Calculated properties

Ir3In [Pm-3m] by AM05 → calculated energy band gap 0.00 eV
Pb$_2$HgS$_3$ [#164] by DFT (LDA) (remark: doubtful: the gap is so narrow that the bands may be inverted) → directionally averaged hole effective mass (harmonic mean) 0.257 m_e